Calculated properties

## AgF8Rb6 in P-1
r2SCAN shifted to the HSE06 gap results
threshold energy for direct absorption of 1 per micrometer: 3.76 eV
calculated E_onset − E_g: 0.86 eV
threshold energy for direct absorption of 10 per micrometer: 4.99 eV
direct absorption coefficient at 589 nm: 0.00 per μm
limiting efficiency of a 0.5-micrometre-thick solar cell based on the direct absorption spectrum: 0.2 %

## AlBi2Hf6 in P-62m
r²SCAN results
abs(C_Q) for Bi: 52.1 MHz
highest ν_NQR(Bi): 8.68 MHz